Computed values

We ran HISS on N$_\text{O}$ in monoclinic HfO$_{2}$ (at the O site with 3 Hf neighbors (average distance 2.08 Å), spin moment 1 μB in the +2 charge state and 0 μB in the +1 charge state, with the +1 charge state in a metastable structure) (remark: it has rearranged away from the named sites; one charge is never the lowest (negative U); the host also self-traps holes; such values missed their lab check) and found that its spectral width of the emission at T = 0 K (h⁺ capture, initial q = +1) is 0.59 eV.
We ran DFT (r2SCAN) on the Ge$_\text{Si}$-V$_\text{Si}$ complex in Si (total magnetization (μB): 0 for q = 0, 1 for q = -1, metastable minimum for q = -1) (remark: the spin is unsure; such values missed their lab check) and found that its spectral width of the emission at T = 0 K (h⁺ capture, initial q = -1) is 0.09 eV.
We ran HISS on S on O's site in monoclinic ZrO2 in P21/c (on the O site with 3 Zr neighbours at a mean 2.09 Å, net spin 0 μB at charge 0 and 1 μB at charge -1) (remark: the host also self-traps holes; such values missed their lab check) and found that its spectral width of the emission at T = 0 K (h⁺ capture, initial q = -1) is 0.54 eV.
We ran DFT (r2SCAN) on V$_\text{N}$ in β-Si$_{3}$N$_{4}$ (at the N site with 3 Si neighbors (average distance 1.74 Å), spin moment 1 μB in the 0 charge state and 0 μB in the -1 charge state, with the 0 charge state in a metastable structure) (remark: such values missed their lab check) and found that its emission bandwidth at 0 K for electron capture by a center of charge 0 is 0.60 eV and its spectral width of the emission at T = 0 K (h⁺ capture, initial q = -1) is 0.59 eV.
When the H$_\text{i}$-N$_\text{i}$ complex in 4H-SiC in P6$_{3}$mc (net magnetization 1 μB (q = +1), 0 μB (q = 0)) is calculated with HISS (remark: such values missed their lab check), the emission bandwidth at 0 K for electron capture by a center of charge +1 is 0.54 eV.
We ran HISS on Al$_\text{Si}$ in α-quartz SiO$_{2}$ (net magnetization 1 μB (q = 0), 0 μB (q = -1)) (remark: such values missed their lab check) and found that its emission bandwidth at 0 K for electron capture by a center of charge 0 is 0.78 eV and its spectral width of the emission at T = 0 K (h⁺ capture, initial q = -1) is 0.52 eV.
We ran DD-r2SCAN on Mo$_\text{C}$ in diamond (C) (net magnetization 0 μB (q = +2), 1 μB (q = +1)) (remark: such values missed their lab check) and found that its emission bandwidth at 0 K for electron capture by a center of charge +2 is 0.19 eV.
We ran hybrid DFT (HSE06) on Co$_\text{Ge}$ in Ge (net magnetization 1 μB (q = 0), 2 μB (q = -1)) (remark: may be a broken-symmetry spin state; depends on the cell's size; such values missed their lab check) and found that its emission bandwidth at 0 K for electron capture by a center of charge 0 is 0.05 eV and its spectral width of the emission at T = 0 K (h⁺ capture, initial q = -1) is 0.03 eV.
When V$_\text{Zn}$ in ZnO (net magnetization 3 μB (q = +1), 2 μB (q = 0)) is calculated with DFT (r2SCAN) (remark: one charge would lose its carrier to a band; depends on the cell's size; such values missed their lab check), the emission bandwidth at 0 K for electron capture by a center of charge +1 is 0.29 eV.
We ran hybrid DFT (HSE06) on the V$_\text{Ge}$-F$_\text{i}$ complex in zinc-blende Si$_{0.5}$Ge$_{0.5}$ (ordered compound, not a random alloy, M$_{tot}$(q = +1) = 0 μB, M$_{tot}$(q = 0) = 1 μB) (remark: the same atoms are lower as another defect; one charge is never the lowest (negative U); such values missed their lab check) and found that its emission bandwidth at 0 K for electron capture by a center of charge +1 is 0.11 eV.
We ran DD-r2SCAN on Ca on Al's site in α-Al2O3 in R-3c (net spin 1 μB at charge 0 and 0 μB at charge -1) (remark: such values missed their lab check) and found that its emission bandwidth at 0 K for electron capture by a center of charge 0 is 0.91 eV.
When V$_\text{Al}$ in AlN (total magnetization (μB): 1 for q = -2, 0 for q = -3, metastable minimum for q = -2) is calculated with HISS (remark: such values missed their lab check), the emission bandwidth at 0 K for electron capture by a center of charge -2 is 0.60 eV and the spectral width of the emission at T = 0 K (h⁺ capture, initial q = -3) is 0.58 eV.
When Fe on Ga's site in β-Ga2O3 in C2/m (on the Ga site with 6 O neighbours at a mean 2.00 Å, net spin 5 μB at charge 0 and 4 μB at charge -1) is calculated with hybrid DFT (HSE06) (remark: the host also self-traps holes; this level is far from its measurements; such values missed their lab check), the spectral width of the emission at T = 0 K (h⁺ capture, initial q = -1) is 0.57 eV.
When Ir on Ga's site in InGaZnO4 in P2/m (with its cations ordered, net spin 1 μB at charge +1 and 2 μB at charge 0) is calculated with hybrid DFT (HSE06) (remark: such values missed their lab check), the spectral width of the emission at T = 0 K (h⁺ capture, initial q = 0) is 0.52 eV.
We ran hybrid DFT (HSE06) on Li$_\text{Ga}$ in GaN (net magnetization 1 μB (q = -1), 0 μB (q = -2)) (remark: such values missed their lab check) and found that its emission bandwidth at 0 K for electron capture by a center of charge -1 is 0.47 eV.
When a vacancy of O next to a vacancy of O in bixbyite In2O3 in Ia-3 (net spin 1 μB at charge +3 and 0 μB at charge +2, in a metastable form at charge +3) is calculated with DD-r2SCAN (remark: one charge is never the lowest (negative U); the pair isn't bound at some charges; such values missed their lab check), the emission bandwidth at 0 K for electron capture by a center of charge +3 is 0.36 eV.
We ran HISS on H$_\text{i}$ in hexagonal La$_{2}$O$_{3}$ (total magnetization (μB): 1 for q = 0, 0 for q = -1, metastable minimum for q = 0) (remark: one charge is never the lowest (negative U); such values missed their lab check) and found that its emission bandwidth at 0 K for electron capture by a center of charge 0 is 0.53 eV.